Computed values

Within B2GP-PLYP-D3(BJ)//ωB97X-D3(BJ), the gas-phase dissociative ionization e⁻ + AsPhCl2 → AsPhCl + Cl⁺ + 2 e⁻ (remark: not checked against measurements) is found to have a thermochemical threshold energy at 0 K of 16.09 eV.

Within CCSD(T)//ωB97X-D3(BJ), dissociative ionization of gas-phase ZrOBr2 by electron impact to give ZrBr2⁺ + O + 2e⁻ (remark: not checked against measurements) is found to have a thermochemical threshold energy at 0 K of 14.90 eV.

dissociative ionization of gas-phase SO2Cl by electron impact to give SO2⁺ + Cl + 2e⁻ was studied in ωB97M-V//ωB97X-D3(BJ) (remark: not checked against measurements), where its thermochemical threshold energy at 0 K equals 12.79 eV.

the gas-phase dissociative electron attachment e⁻ + HfMeCl → HfCl + CH3⁻ was studied in CCSD(T)//ωB97X-D3(BJ) (remark: not checked against measurements; spin-contaminated), where its thermochemical threshold energy at 0 K equals 2.94 eV.